[DFT (r2SCAN)] missing C atom near the SiO₂/4H-SiC(112̄0) interface, 0.7 Å into the 4H-SiC from interface 1, at a site bonded to 4 Si (remark: one site in one model; the defect moves or rebonds away from this site; includes a wider rearrangement of the stack; not converged with the cell's size; the same calculation in HSE06 missed its lab check): effective correlation energy U (charge +1) = 0.13 eV
[HISS] N vacancy near the interface of a SiO₂ layer on the polar faces of GaN, 5.9 Å into the GaN from interface 2, the N face, (000-1), of GaN against SiO2, at a site bonded to 4 Ga (remark: one site in one model; the same calculation in HSE06 missed its lab check): effective correlation energy U (charge +1) = 2.63 eV, effective correlation energy U (charge 0) = 0.04 eV
[HISS] V_In defect in the vicinity of the interface between Al₂O₃ and the As-terminated (001) surface of In₀.₅Ga₀.₅As, 8.4 Å into the In0.5Ga0.5As from interface 2, the lower As-terminated (001) face of In0.5Ga0.5As against Al2O3, at a site bonded to 4 As (remark: one site in one model; the defect moves or rebonds away from this site; not converged with the cell's size; a broken-symmetry spin state; the same calculation in HSE06 missed its lab check): effective correlation energy U (charge 0) = -0.79 eV